At the hybrid DFT (HSE06) level, Au₃Ni (space group No. 123) (remark: doubtful) shows a ⟨v_F⟩ of 8.200 10⁵ m/s.

At the hybrid DFT (HSE06) level, IrAuS₂ (space group No. 166) shows a lattice constant a of 3.591 angstrom, a lattice parameter c of 20.67 angstrom, a ρ_calc of 9.784 g/cm³ and an avg. NN distance r_NN of 2.319 angstrom.